Computed values

[DFT (PBEsol)] GeO2, thin (0001)-oriented layer, approx. thickness 10 Å, Se instead of the outermost O: VBM depth below vacuum = 5.44 eV
[DFT (PBEsol)] Hf2Zr2WC5 in R-3m, N substituting for C (next to 6 Zr), 20% N: cell length a = 3.222 Å, c-axis lattice parameter = 39.28 Å, average distance from the dopant site to its 6 nearest neighbors = 2.301 Å, change in average atomic volume = -1.444 %
[HSE06+D3(BJ)] wurtzite CdSe(10-10) in P6_3mc, #186, thickness t = 3.8 Å: theoretical minimum direct band gap = 2.597 eV [observed: bulk CdSe (P63mc): band gap = 1.7 eV (bulk)]
[MACE-MPA-0+D3(BJ) (machine-learned potential)] Ti2CaSrO6(100) in I-42m, #121, thickness t = 5.5 Å: surface energy = 1.15 J/m^2
[DFT (PBE)] ZrSiC2(10-10) in P6_3mc, #186, thickness t = 8.8 Å: mean NN distance = 1.952 Å, geometric slab thickness excluding atomic radii = 8.091 Å, smallest interatomic separation = 1.788 Å
[PET-MAD-S 1.6 (machine-learned potential)] rock-salt HfC in Fm-3m: mean atomic volume = 12.5 A^3/atom
[DFT-LDA] NiCoSi4 in P4/mmm, #123: N(E) within ~0.2 eV of E_F = 0.199 states/eV per atom
[DFT (PBE)] InNi2Zr2(100) in P4/mbm, #127, thickness t = 7.2 Å: WF = 3.76 eV
[Stillinger-Weber (force field)] Zn2HgTe3 in P3m1, #156: compression modulus = 49 GPa
[DFT (PBEsol)] MoWO6 in P4mm, #99: cell length a = 5.304 Å, c-axis lattice parameter = 3.964 Å
[DFT (PBE)] WTiBi2O8 in C2, #5, neutral O vacancy (site 3 of 4), 24-atom simulation cell (remark: doubtful: the result may have an error that comes from the set-up or the analysis): average outward displacement of the defect's nearest neighbors = 0.101 Å
[DFT (PBEsol)] GaSe, neutral Se vacancy in a sheet, 36-atom supercell at -0.8% equibiaxial in-plane strain, gallium-rich environment: defect formation energy = 1.50 eV